{"formula": "Pt5Ta4Mg", "sg": "No. 123", "xc": "r2SCAN meta-GGA", "colour CIELAB (L*)": 82, "colour CIELAB (a*)": 1, "colour CIELAB (b*)": 4, "colour CIELAB (C*)": 4}
{"formula": "Re6RhPt", "sg": "P-6m2", "xc": "r2SCAN meta-GGA", "colour CIELAB (L*)": 78, "colour CIELAB (a*)": 2, "colour CIELAB (b*)": -5, "colour CIELAB (C*)": 5}
{"formula": "Ti2Pd2Cu2InAl", "sg": "P-4m2", "xc": "r2SCAN meta-GGA", "colour CIELAB (L*)": 70, "colour CIELAB (a*)": 4, "colour CIELAB (b*)": 1, "colour CIELAB (C*)": 4}
{"formula": "Sr3Ga4Ge2", "sg": "C2/m", "xc": "r2SCAN meta-GGA", "colour CIELAB (L*)": 73, "colour CIELAB (a*)": -4, "colour CIELAB (b*)": 1, "colour CIELAB (C*)": 4}
{"formula": "Al2Pt2Pd", "sg": "No. 127", "xc": "r2SCAN meta-GGA", "colour CIELAB (L*)": 76, "colour CIELAB (a*)": 7, "colour CIELAB (b*)": 4, "colour CIELAB (C*)": 8}
{"formula": "Zr6MoAg", "sg": "I4/mmm", "xc": "r2SCAN meta-GGA", "colour CIELAB (L*)": 82, "colour CIELAB (a*)": 0.00, "colour CIELAB (b*)": 3, "colour CIELAB (C*)": 3}
{"formula": "AgPd12Hf3", "sg": "No. 123", "xc": "r2SCAN meta-GGA", "colour CIELAB (L*)": 82, "colour CIELAB (a*)": -4, "colour CIELAB (b*)": -2, "colour CIELAB (C*)": 4}
{"formula": "Al2InMg8", "sg": "No. 44", "xc": "r2SCAN meta-GGA", "colour CIELAB (L*)": 93, "colour CIELAB (a*)": -1, "colour CIELAB (b*)": -1, "colour CIELAB (C*)": 1}
{"formula": "CuMg3Y2", "sg": "No. 166", "xc": "r2SCAN meta-GGA", "colour CIELAB (L*)": 79, "colour CIELAB (a*)": 6, "colour CIELAB (b*)": 11, "colour CIELAB (C*)": 12}
{"formula": "MgPd6Cu2", "sg": "P42/mnm", "xc": "r2SCAN meta-GGA", "colour CIELAB (L*)": 83, "colour CIELAB (a*)": 1, "colour CIELAB (b*)": 5, "colour CIELAB (C*)": 5}
{"formula": "Ir12VHf3", "sg": "No. 123", "xc": "r2SCAN meta-GGA", "colour CIELAB (L*)": 82, "colour CIELAB (a*)": -1, "colour CIELAB (b*)": 3, "colour CIELAB (C*)": 3}
{"formula": "Al2Pd2Y", "sg": "No. 129", "xc": "r2SCAN meta-GGA", "colour CIELAB (L*)": 83, "colour CIELAB (a*)": 3, "colour CIELAB (b*)": 17, "colour CIELAB (C*)": 17}
{"formula": "V2TaP", "sg": "No. 63", "xc": "r2SCAN meta-GGA", "colour CIELAB (L*)": 78, "colour CIELAB (a*)": 0.00, "colour CIELAB (b*)": 2, "colour CIELAB (C*)": 2}
{"formula": "Al2Ag9Ca3", "sg": "No. 71", "xc": "r2SCAN meta-GGA", "colour CIELAB (L*)": 91, "colour CIELAB (a*)": -1, "colour CIELAB (b*)": 2, "colour CIELAB (C*)": 3}
{"formula": "AlRu2Y2", "sg": "No. 64", "xc": "r2SCAN meta-GGA", "colour CIELAB (L*)": 77, "colour CIELAB (a*)": 2, "colour CIELAB (b*)": -1, "colour CIELAB (C*)": 3}
{"formula": "Sn4GaMg5", "sg": "No. 123", "xc": "r2SCAN meta-GGA", "colour CIELAB (L*)": 89, "colour CIELAB (a*)": 2, "colour CIELAB (b*)": -1, "colour CIELAB (C*)": 2}